Task: estimate the r2SCAN meta-GGA result for trigonal Nb<sub>5</sub>MoC<sub>3</sub>As<sub>3</sub> (P3m1).
Answer: energy of formation -0.47 eV/atom

Task: estimate the DFT (PBEsol) result for rhombohedral YSc<sub>2</sub>In<sub>2</sub>N<sub>5</sub> (R3m) (+1.5% [11-20] uniaxial strain, lateral dimensions fixed).
Answer: mean distance to the nearest neighbour 2.289 Å, shortest distance from Sc to its first shell of neighbours 2.252 Å and longest distance from Sc to its first shell of neighbours 2.324 Å